Within ωB97X-D3(BJ), gaseous ZrBr4⁺ (doublet, cation of: zirconium tetrabromide) is found to have a shortest center-to-ligand Zr-Br distance of 2.403 angstrom, a longest Zr–Br distance from the central atom to a ligand of 2.531 angstrom, a narrowest Br–Zr–Br angle of 71 ° and a widest Br–Zr–Br angle of 116 °.